DFT results

Mo3WTe8 (space group Imm2), -2% biaxial strain in the (010) plane by r²SCAN+rVV10 -> longest distance from Te to its first shell of neighbours 2.714 Å, strain normal to the (010) plane 1.066 %
monoclinic SnGe3SeTe3 (space group Cm), (001) plane strained biaxially by -1% by DFT (PBE) -> longest distance from Te to its first shell of neighbours 3.252 Å, strain normal to the (001) plane 0.733 %
monoclinic SnGeSb2Te5 (space group Cm), uniaxial [001] strain of -1% by r2SCAN meta-GGA -> longest distance from Te to its first shell of neighbours 3.456 Å, mean transverse strain 0.095 %
orthorhombic LaYTe6 (space group Amm2) by PBE+D3(BJ) -> longest distance from Te to its first shell of neighbours 3.376 Å
Zn4Te2SSe (space group Amm2), at 2 GPa by DFT (PBEsol) -> longest distance from Te to its first shell of neighbours 2.583 Å, change in volume -3.063 %
monoclinic In4TeSeS2 (space group Pm), (001) plane strained biaxially by -0.75% by DFT (PBEsol) -> longest distance from Te to its first shell of neighbours 2.882 Å, strain normal to the (001) plane 0.347 %
orthorhombic ordered MoS1.5Te0.5 (space group Imm2), at p = 2 GPa by PBE+D3(BJ) -> longest distance from Te to its first shell of neighbours 2.697 Å, change in volume -3.684 %
monoclinic Ge2Sb2Te5 (GST) (space group Cm), uniaxial [001] strain of -1.5% by r2SCAN meta-GGA -> longest distance from Te to its first shell of neighbours 3.381 Å, mean transverse strain 0.320 %
InGaTe2 (space group I222), +1% biaxial strain in the (010) plane by DFT (PBEsol) -> longest distance from Te to its first shell of neighbours 2.822 Å, strain normal to the (010) plane -0.796 %
orthorhombic BaAg2ZrTe4 (space group Cmm2), at p = 2 GPa by DFT (PBE) -> longest distance from Te to its first shell of neighbours 2.981 Å, change in volume -8.544 %
monoclinic W3MoSe2Te6 (space group Pm), (001) plane strained biaxially by -4.5% by r²SCAN+D3(BJ) -> longest distance from Te to its first shell of neighbours 2.765 Å, strain normal to the (001) plane 3.844 %
monoclinic Sn4S2SeTe (space group C2/m), (100) plane strained biaxially by -0.5% by r2SCAN meta-GGA -> longest distance from Te to its first shell of neighbours 3.131 Å, strain normal to the (100) plane 0.570 %
PtPdTeSe3 (space group Pc), +1% biaxial strain in the (001) plane by rev-vdW-DF2 -> longest distance from Te to its first shell of neighbours 2.630 Å, strain normal to the (001) plane -0.390 %
HfTe5 (space group Cmcm), +2% biaxial strain in the (010) plane by PBE+D3(BJ) -> longest distance from Te to its first shell of neighbours 3.563 Å, strain normal to the (010) plane -0.584 %
orthorhombic In4TeSe2S (space group Fmm2), (001) plane strained biaxially by -3% by DFT-LDA -> longest distance from Te to its first shell of neighbours 2.784 Å, strain normal to the (001) plane 2.382 %
orthorhombic CuGaSTe (space group I2_12_12_1), (010) plane strained biaxially by -0.8% by DFT (PBE) -> longest distance from Te to its first shell of neighbours 2.618 Å, strain normal to the (010) plane 0.915 %
Hg3ZnSe2TeS (space group Pm), -2% biaxial strain in the (001) plane by DFT (PBEsol) (remark: doubtful) -> longest distance from Te to its first shell of neighbours 2.750 Å
orthorhombic InGaSTe (space group Pmn2_1), uniaxial [100] strain of -1.5% by DFT (PBEsol) -> longest distance from Te to its first shell of neighbours 2.680 Å, mean transverse strain 0.634 %
monoclinic ordered MoSe1.75Te0.25 (space group Cm), uniaxial [001] strain of +2% by r²SCAN+D3(BJ) -> longest distance from Te to its first shell of neighbours 2.716 Å, mean transverse strain -0.390 %
orthorhombic InSbTe3 (space group Immm), at p = 2 GPa by DFT (PBE) -> longest distance from Te to its first shell of neighbours 3.273 Å, change in volume -4.127 %
monoclinic SnPtTe4 (space group P2/m), uniaxial [010] strain of +2.4% by DFT (PBEsol) -> longest distance from Te to its first shell of neighbours 2.999 Å, mean transverse strain -0.825 %
monoclinic NbSnSe2Te2 (space group P2/m), (001) plane strained biaxially by -4.5% by PBE+D3(BJ) -> longest distance from Te to its first shell of neighbours 2.968 Å, strain normal to the (001) plane 2.873 %
BiVTe4 (space group P2/m), -2.4% biaxial strain in the (001) plane by DFT (PBEsol) -> longest distance from Te to its first shell of neighbours 2.681 Å, strain normal to the (001) plane 1.569 %
orthorhombic WMoSTe3 (space group Pmc2_1), (001) plane strained biaxially by +2% by rev-vdW-DF2 -> longest distance from Te to its first shell of neighbours 2.758 Å, strain normal to the (001) plane -1.042 %
orthorhombic In8SeSTe6 (space group Cmm2), at p = 1 GPa by r2SCAN meta-GGA -> longest distance from Te to its first shell of neighbours 2.826 Å, change in volume -3.943 %
orthorhombic ordered GeTe0.5Se0.5 (space group Pmc2_1), uniaxial [100] strain of -1.2% by rev-vdW-DF2 -> longest distance from Te to its first shell of neighbours 2.823 Å, mean transverse strain 0.472 %
monoclinic W2Ti2SeSTe6 (space group Pm), (001) plane strained biaxially by +1.5% by rev-vdW-DF2 -> longest distance from Te to its first shell of neighbours 2.814 Å, strain normal to the (001) plane -1.042 %
monoclinic Ge4S2SeTe (space group Pm), (001) plane strained biaxially by +2% by rev-vdW-DF2 -> longest distance from Te to its first shell of neighbours 3.367 Å, strain normal to the (001) plane -0.271 %
orthorhombic Te3O4 (space group Pmmm), at p = 4 GPa by PBE+D3(BJ) -> longest distance from Te to its first shell of neighbours 2.650 Å, change in volume -7.507 %
BiSb5Te9 (space group Cm), +2.4% biaxial strain in the (001) plane by PBE+D3(BJ) -> longest distance from Te to its first shell of neighbours 3.225 Å, strain normal to the (001) plane -2.581 %
monoclinic In3GaTe2Se2 (space group Cm), uniaxial [100] strain of -1% by PBE+D3(BJ) -> longest distance from Te to its first shell of neighbours 2.838 Å, mean transverse strain 0.187 %
orthorhombic MnOTe (space group Imm2), (001) plane strained biaxially by +1% by DFT (PBEsol) -> longest distance from Te to its first shell of neighbours 2.683 Å, strain normal to the (001) plane -1.016 %